r²SCAN+rVV10 run on Ba₂Bi₂O₂Te₃ (space group No. 12) finished: Ba root mean square displacement (1D RMSD) at 0 K = 0.040 Å, Bi root mean square displacement (1D RMSD) at 0 K = 0.036 Å, O root mean square displacement (1D RMSD) at 0 K = 0.062 Å, Te root mean square displacement (1D RMSD) at 0 K = 0.043 Å
HSE06 run on MgHfN2 (space group Pnma) finished: optical permittivity ε_opt = 5.49, real part of the refractive index = 2.34, refractive index anisotropy (Δn) = 0.194, reflectance R (hν < Eg) = 0.161, αe = 7.43 Å³ per formula unit